H2* → 2 H* on Mo(111) was studied in rev-vdW-DF2, where its H–H distance at the transition state (breaking bond) equals 1.21 Å, its TS imaginary mode frequency with a frozen slab (absolute value) equals 793 cm^-1, its net QTAIM charge on the adsorbate in the transition state equals -0.45 e and its ΔZPE‡ (forward) equals -0.09 eV.
the splitting of an adsorbed H2 molecule into 2 H adatoms on O-precovered Ru(0001), O coverage 7.9 nm⁻² (1.02 nm² cell) was studied in rev-vdW-DF2, where its H–H distance at the transition state (breaking bond) equals 1.26 Å, its TS imaginary mode frequency with a frozen slab (absolute value) equals 763 cm^-1, its net QTAIM charge on the adsorbate in the transition state equals -0.11 e and its ΔZPE‡ (forward) equals -0.09 eV.